Simulation summary

Within DFT-r2SCAN, Si at the Σ9 (114)[1-10] symmetric tilt grain boundary in fcc Rh (substituting on the most compressed Rh site, one solute atom per 1.23 nm²) (remark: this method missed its lab check) is found to have a ΔE_seg (bulk Rh substitutional reference, negative = exothermic segregation) of -0.32 eV.